Crystal, Symmetry, Case, Functional, Remark, Result
CeNi5, "P6/mmm, no. 191", -, r²SCAN, -, bulk modulus 162 GPa
NiPd3Cu2In2 (20-1), "C2/m, no. 12", spin-paired calculation, r²SCAN, -, specific surface energy 1.52 J/m^2
TiTa3S6, Cmcm, -, r2SCAN+rVV10, the magnetic order is undecided, magnetization M 0.01 μB/atom
Tm6AgTe2, "P-62m, no. 189", -, r²SCAN, -, modulus of rigidity 38 GPa; Young's modulus 96 GPa